Simulation summary

Task: estimate the hybrid DFT (HSE06) result for ZrW2AlC2 (space group P63/mmc).
Answer: calculated bandgap 0.00 eV

Q: What does DFT (LDA) give for WCl6 (space group R-3) (P = 3 GPa)?
A: The calculated bandgap is 1.44 eV.

Q: What does optB88-vdW give for ScPt6Zn (space group P4/mmm)?
A: The calculated bandgap is 0.00 eV.

Q: What does MN15-L give for MnAl3 (space group P42/mnm) (-0.8% (001) biaxial strain)?
A: The calculated bandgap is 0.00 eV.
Experiment gives unstrained MnAl3 (phase not stated) a band gap of 0 eV (metallic, no gap).

Task: estimate the GLLB-SC result for Zn2HgS2Te (space group I-4m2) (P = 1.5 GPa).
Answer: calculated bandgap 1.11 eV

Q: What does GLLB-SC give for Sr2Ca2AsBiO (space group I4mm) (-3% (110) biaxial strain)?
A: The calculated bandgap is 2.01 eV.

Q: What does hybrid DFT (HSE06) give for KNbS3 (space group Amm2)?
A: The calculated bandgap is 0.50 eV.

Q: What does HISS give for Li2PdSe2 (space group Cmc21)?
A: The calculated bandgap is 1.41 eV.

Q: What does DFT (r2SCAN) give for ordered AlP0.8As0.2 (space group R-3m)?
A: The calculated bandgap is 0.00 eV.

Q: What does HSE06+D3(BJ) give for NbTiMoS6 (space group P3m1) (+1% (0001) biaxial strain)?
A: The calculated bandgap is 0.00 eV.

Q: What does hybrid DFT (HSE06) give for CrAsSe4 (space group C2/m) (120° spin spiral)?
A: The calculated bandgap is 0.00 eV.

Q: What does hybrid DFT (HSE06) give for ordered Ba0.5Sr0.5Al2O2Se2 (space group C222)?
A: The calculated bandgap is 3.75 eV.

Task: estimate the hybrid DFT (HSE06) result for FeRh2S4 (space group P-1) (ε_[001] = -1%, uniaxial).
Answer: calculated bandgap 0.00 eV

Task: estimate the DFT (r2SCAN) result for Mg2SiO4 (space group P-3m1) (-2.4% biaxial strain in the (0001) plane).
Answer: calculated bandgap 5.85 eV
As measured, unstrained Mg2SiO4 (forsterite, olivine, Pnma) has a band gap of 8.8 eV (approximate).

Task: estimate the HSE06@PBE result for PbGe3O8 (space group C2/m) (ε_[010] = +1.6%, uniaxial).
Answer: calculated bandgap 1.92 eV

Task: estimate the SOGGA result for MgNb2S4 (space group Pnnm).
Answer: calculated bandgap 0.42 eV

Q: What does hybrid DFT (HSE06) give for Hf3V2C2N3 (space group R3m)?
A: The calculated bandgap is 0.00 eV.

Task: estimate the mBJ result for SnGeSi4N8 (space group Pm) (+1% uniaxial strain along [100], other dimensions held).
Answer: calculated bandgap 3.90 eV

Task: estimate the hybrid DFT (HSE06) result for Sc4InAl2N7 (space group R-3m) (P = 4.5 GPa).
Answer: calculated bandgap 1.78 eV

Task: estimate the hybrid DFT (HSE06) result for BaCdAsF (space group P4/nmm).
Answer: calculated bandgap 1.71 eV

Task: estimate the DFT (r2SCAN) result for WFePt6 (space group P4/mmm).
Answer: calculated bandgap 0.00 eV

Q: What does vdW-DF2 give for Ti2NbMoSi4 (space group Pmmm)?
A: The calculated bandgap is 0.00 eV.

Task: estimate the GW (G0W0@PBE) result for Rb5AgO2S (space group P4/mmm).
Answer: calculated bandgap 2.70 eV

Task: estimate the hybrid DFT (HSE06) result for rock-salt CdS (space group Fm-3m) (-3% biaxial strain in the (110) plane).
Answer: calculated bandgap 0.97 eV
In the lab, unstrained CdS (phase not stated) shows a band gap of 2.4 eV (direct, bulk).